Computed values

Crystal  Symmetry  Case  lab value  Method  Calculated E_gap [eV]
Cd2Zn3S2Te3  R3m  -  -  DD-RSH-CAM  1.21
monoclinic LuYTl₂Te₃S  Pm  constrained to the LaYTl₂Te₃S lattice  -  WC  0.95
tetragonal PdO  -  +2% [001] uniaxial strain  unstrained PdO (P42/mmc): band gap = 1.0 eV  DFT (PBEsol)  0.00
tetragonal SmAg₂In  I4/mmm  -  -  hybrid DFT (HSE06)  0.00
tetragonal Ti₂CuSn  P4/mmm  -  -  HSE12s  0.00
tetragonal Au₂AgZn  P4/mmm  P = 8 GPa  -  HISS  0.00
trigonal Al₃N₂Sb  P3m1  constrained to the Al₃N₂As lattice  -  DFT (PBEsol)  0.00
Zn2Ga2O5  R3m  -  -  DD-r²SCANH  4.03